Calculated properties

[PBE] Zr2Nb3GaSn3 (P63/mcm): magnetic moment = 0.0 μB/atom